DFT results

| compound | system | method | remark | impurity segregation energy with respect to the substitutional position in bulk Cu (negative = attractive) [eV] |
|---|---|---|---|---|
| In at the Σ5 (001) twist GB in fcc Cu | substituting on the most compressed Cu site, one solute atom per 0.64 nm² | DFT-r2SCAN | this method missed its lab check | -0.67 |